formula  space group  system  functional  zone efficiency of a planar lens at 532 nm [%]
lead-tin yellow type I (Pb2SnO4)  P42/mbc, tetragonal  -  Meep, on r²SCAN+rVV10 with the gap of HSE06  46.3
Zn2GeO4  R-3  -  Meep, on r²SCAN with the gap of HSE06  15.4
spinel mercury indium sulfide  -  -  Meep, on r²SCAN with the gap of HSE06  26.2
gallium(III) telluride  Cc, monoclinic  gap: G0W0, wavelength: 532, pitch: 239, height: 266  Meep, on r²SCAN with the gap of G0W0@r²SCAN  11
spinel ZnGa2O4  Fd-3m  -  Meep, on r²SCAN with the gap of HSE06  21
Sc2CdS4  Fd-3m, cubic  -  Meep, on r²SCAN with the gap of HSE06  57.7
SrCaTi2O6  Pmc21  -  Meep, on r²SCAN with the gap of HSE06  43.9
CaAl2O4  P21/m  -  Meep, on r²SCAN+rVV10 with the gap of HSE06  14